Computed values

DFT-r2SCAN gives Cd3BeSeTe3 (Cm, No. 8) a Debye temperature from elastic wave velocities of 187.2 K.
MACE-MPA-0 (machine-learned potential) predicts that Al10Co2NiTi (I4/mmm, No. 139) has a Debye temperature from elastic wave velocities of 507.7 K.